According to HSE06, Zn on Si's site next to Zn on Si's site in diamond cubic Si [Fd-3m] (charge -1, spin 1/2, about C2h symmetry, nucleus: Si with 4 Si at 2.33 to 2.36 Å, 2.33 Å from the atom with the most spin, mean of 4 alike) (remark: probably depends on the cell's size; the isotropic part lacks core polarization) has an isotropic HFCC of ²⁹Si of 3.31 MHz and a b(²⁹Si) (A∥ = a + 2b) of -0.77 MHz.